Simulation summary

Formula  Symmetry  Case  Method  Remark  κL at 300 K with 1 × 10²¹ defects/cm³ [W/m·K]
3C-SiC  F-43m  Na on Si's site, neutral, 3 unpaired electrons  r²SCAN + T-matrix and Boltzmann transport  this method missed its lab check; leaves out scattering by the defect's spin or reorientation; may not be converged in the phonon mesh; the change in the bonds probably reaches beyond the atoms calculated; rough, as it's largely extrapolated to long waves  87.1